r²SCAN+rVV10 predicts that Nd2O2(CN2) in P-3m1 has a rigidity modulus of 16 GPa and a modulus of elasticity of 47 GPa.
r²SCAN+rVV10 predicts that CsMgPdF5 in Cmcm has a net magnetization of 0.0 μ_B/atom.
r²SCAN+U predicts that Li5Mn3O8 in F222 has a net magnetization of 0.6 μ_B/atom.
r²SCAN+rVV10 predicts that FeGaS₃ in #36 has a max. atomic moment of 3.27 Bohr magnetons, a magnetic polarization J of 0.00 T and an energetic preference for ferromagnetism over the lowest-lying alternative ordering of -576 meV per magnetic atom.